Computed values

[transition-state theory on HSE06-D3(BJ)//r2SCAN+rVV10] amorphous SiO2 with 4.1 OH per nm², reaction [C4H11O2Si]* + Mo(CO)6 → [C4H11O2Si]Mo(CO)5* + CO at a full inhibitor layer of butyltrihydroxysilane (bound by Si(nBu)(OH)3 + H* → SiC4H11O2* + H2O; 2.8 per nm²), less one molecule per cell,, 1.45 nm² cell, gas at 10 Pa (remark: not checked against measurements; one patch of a glass that a learned potential made; the slab has a lower form; with estimated vibrations): log10(r_net / s⁻¹) per site at 150 °C, competing reactions neglected = -7.5, log10(r_net / s⁻¹) per site at 250 °C, competing reactions neglected = -6.1, log10(r_net / s⁻¹) per site at 350 °C, competing reactions neglected = -5.1
[transition-state theory on rev-vdW-DF2//r2SCAN+rVV10] bare Ru(0001), reaction Ru(C6H6)(chd) → Ru(chd)* + C6H6* (Ru(C6H6)(chd) = (benzene)(1,3-cyclohexadiene)ruthenium) at a full inhibitor layer of aniline (bound by aniline → C6H6N* + ½ H2; 1.9 per nm²), 1.57 nm² cell, gas at 10 Pa (remark: not checked against measurements; a spectator ligand has slipped on or left its metal; from a constrained structure, not a true saddle; the inhibitors move aside, over an unknown barrier; the product can fall back, so it assumes a further step that takes 1 s; the top may be a constrained point on the way into the layer; with estimated vibrations): log10(r_net / s⁻¹) per site at 150 °C, competing reactions neglected = -5.3, log10(r_net / s⁻¹) per site at 250 °C, competing reactions neglected = -5.9, log10(r_net / s⁻¹) per site at 350 °C, competing reactions neglected = -7.3
[transition-state theory on HSE06-D3(BJ)//r2SCAN+rVV10] a-HfO2 (6.7 OH/nm²), reaction [I]* + HfCp(NMe2)3 → NMe2* + [I]Hf(C5H5)(NMe2)2 (HfCp(NMe2)3 = (cyclopentadienyl)tris(dimethylamido)hafnium) at a full inhibitor layer of iodoethane (bound by EtI → C2H5* + I*; 1.7 per nm²), 1.19 nm² cell, gas at 10 Pa (remark: not checked against measurements; from a constrained structure, not a true saddle; one patch of a glass that a learned potential made; other bonds change too; with estimated vibrations): log10(r_net / s⁻¹) per site at 150 °C, competing reactions neglected = -9.1, log10(r_net / s⁻¹) per site at 250 °C, competing reactions neglected = -8.7, log10(r_net / s⁻¹) per site at 350 °C, competing reactions neglected = -8.5
[transition-state theory on optB88-vdW//r2SCAN+rVV10] amorphous Si3N4 with 4.3 NH2 and 4.3 NH per nm², reaction Ru(chd)(CO)3 → RuC9H8O3(NH2)* (in which the surface's Si-N bond parts, with what it took from the surface in brackets; Ru(chd)(CO)3 = tricarbonyl(1,3-cyclohexadiene)ruthenium) at a full inhibitor layer of acetylacetone (enol) (bound by Hacac + NH2* → C5H7O2* + NH3; 3.4 per nm²), 1.16 nm² cell, gas at 10 Pa (remark: not checked against measurements; from a constrained structure, not a true saddle; its edge-sharing tetrahedra may be unusually reactive; one patch of a glass that a learned potential made; the final products' energy is unknown; the slab has a lower form; with estimated vibrations): log10(r_net / s⁻¹) per site at 150 °C, competing reactions neglected = -48.2, log10(r_net / s⁻¹) per site at 250 °C, competing reactions neglected = -39.5, log10(r_net / s⁻¹) per site at 350 °C, competing reactions neglected = -33.6
[transition-state theory on optB88-vdW//r2SCAN+rVV10] clean (110) surface of tungsten, reaction HfCp(NMe2)3 → C11H22HfN3* + H* (by C-H scission; HfCp(NMe2)3 = (cyclopentadienyl)tris(dimethylamido)hafnium) at a full inhibitor layer of iodoethane (bound by EtI → C2H4* + I* + ½ H2; 2.7 per nm²), 1.48 nm² cell, gas at 10 Pa (remark: not checked against measurements; a product has no bond to the surface, and might desorb; an unconfirmed saddle; assumes that the H is carried off; the inhibitors move aside, over an unknown barrier; with estimated vibrations): log10(r_net / s⁻¹) per site at 150 °C, competing reactions neglected = -4.8, log10(r_net / s⁻¹) per site at 250 °C, competing reactions neglected = -5.3, log10(r_net / s⁻¹) per site at 350 °C, competing reactions neglected = -5.5
[transition-state theory on r2SCAN+rVV10] clean (110) surface of molybdenum, reaction triazole → C2H3N3* (with its ring open; triazole = 1,2,4-triazole), 1.12 nm² cell, gas at 10 Pa (remark: this method missed its lab check on sticking probabilities): log10(r_net / s⁻¹) per site at 150 °C, competing reactions neglected = 4.5, log10(r_net / s⁻¹) per site at 250 °C, competing reactions neglected = 4.4, log10(r_net / s⁻¹) per site at 350 °C, competing reactions neglected = 4.4, log10(r_net / s⁻¹) per site at 450 °C, competing reactions neglected = 4.4
[transition-state theory on rev-vdW-DF2//r2SCAN+rVV10] pristine (100) surface of TiN, reaction MoCl5 → MoCl4* + Cl* at a full inhibitor layer of hexanethiol (bound by HexSH → C6H13S* + ½ H2; 5.6 per nm²), less one molecule per cell,, 1.78 nm² cell, gas at 10 Pa (remark: not checked against measurements; from a constrained structure, not a true saddle; other bonds change too; the adsorbed precursor is ionized, so this holds only at about one per cell; the inhibitors move aside, over an unknown barrier; the top may be a constrained point on the way into the layer; with estimated vibrations): log10(r_net / s⁻¹) per site at 250 °C, competing reactions neglected = 0.5, log10(r_net / s⁻¹) per site at 400 °C, competing reactions neglected = 0.2, log10(r_net / s⁻¹) per site at 550 °C, competing reactions neglected = 0.0
[transition-state theory on HSE06-D3(BJ)//r2SCAN+rVV10] amorphous Al2O3 with 7.2 OH per nm², reaction O-H* + BuCN → O-(BuCN·H)* (BuCN = pentanenitrile), 1.11 nm² cell, gas at 10 Pa (remark: r2SCAN+rVV10 missed its lab check on sticking probabilities; a higher saddle may lie on the way; one patch of a glass that a learned potential made; the product can fall back, so it assumes a further step that takes 1 s; the slab has a lower form): log10(r_net / s⁻¹) per site at 150 °C, competing reactions neglected = -6.3, log10(r_net / s⁻¹) per site at 250 °C, competing reactions neglected = -7.8, log10(r_net / s⁻¹) per site at 350 °C, competing reactions neglected = -8.9, log10(r_net / s⁻¹) per site at 450 °C, competing reactions neglected = -9.7
[transition-state theory on optB88-vdW//r2SCAN+rVV10] wurtzite CoO(0001) with 5.7 bridging OH per nm² (a model of cobalt's native oxide), reaction O-H* + HfCp(OMe)3 → O-Hf(OMe)3* + CpH (HfCp(OMe)3 = (cyclopentadienyl)trimethoxohafnium), 1.40 nm² cell, gas at 10 Pa (remark: r2SCAN+rVV10 missed its lab check on sticking probabilities; includes a rearrangement of the surface; other bonds change too; this method nearly closes the oxide's gap; with estimated vibrations): log10(r_net / s⁻¹) per site at 150 °C, competing reactions neglected = 4.1, log10(r_net / s⁻¹) per site at 250 °C, competing reactions neglected = 4.1, log10(r_net / s⁻¹) per site at 350 °C, competing reactions neglected = 4.1, log10(r_net / s⁻¹) per site at 450 °C, competing reactions neglected = 4.0
[transition-state theory on r2SCAN+rVV10] amorphous Ta2O5 with 4.7 OH per nm², reaction C4H12NOSi* + H2 → C4H13NOSi + H* at a full inhibitor layer of bis(dimethylamino)dimethylsilane (bound by SiMe2(NMe2)2 + H* → SiC4H12N* + C2H7N; 3.1 per nm²), 1.27 nm² cell, gas at 10 Pa (remark: this method missed its lab check on layers' densities and losses; an unconfirmed saddle; one patch of a glass that a learned potential made; the loss may only thin the layer; the slab has a lower form; with estimated vibrations): log10(r_net / s⁻¹) per site at 150 °C, competing reactions neglected = -18.0, log10(r_net / s⁻¹) per site at 250 °C, competing reactions neglected = -13.2, log10(r_net / s⁻¹) per site at 350 °C, competing reactions neglected = -10.3, log10(r_net / s⁻¹) per site at 450 °C, competing reactions neglected = -8.2
[transition-state theory on r2SCAN+rVV10] clean (111) surface of copper, reaction RuO4 → RuO3* + O* at a full inhibitor layer of acetylacetone (enol) (bound by Hacac → C5H7O2* + ½ H2; 2.7 per nm²), 1.48 nm² cell, gas at 10 Pa (remark: not checked against measurements; the inhibitors move aside, over an unknown barrier; the product can fall back, so it assumes a further step that takes 1 s; with estimated vibrations): log10(r_net / s⁻¹) per site at 150 °C, competing reactions neglected = -5.2, log10(r_net / s⁻¹) per site at 250 °C, competing reactions neglected = -4.1, log10(r_net / s⁻¹) per site at 350 °C, competing reactions neglected = -3.3
[transition-state theory on optB88-vdW//r2SCAN+rVV10] amorphous WO3 with 4.1 OH per nm² (a model of tungsten's native oxide), reaction SiMe3(NMe2) → SiC5H15N(H)* (in which the surface's O-H bond parts, with what it took from the surface in brackets; SiMe3(NMe2) = (dimethylamino)trimethylsilane), 1.46 nm² cell, gas at 10 Pa (remark: r2SCAN+rVV10 missed its lab check on sticking probabilities; no saddle was found; one patch of a glass that a learned potential made; the product can fall back, so it assumes a further step that takes 1 s): log10(r_net / s⁻¹) per site at 150 °C, competing reactions neglected = 4.3, log10(r_net / s⁻¹) per site at 250 °C, competing reactions neglected = 1.6, log10(r_net / s⁻¹) per site at 350 °C, competing reactions neglected = -0.9, log10(r_net / s⁻¹) per site at 450 °C, competing reactions neglected = -2.8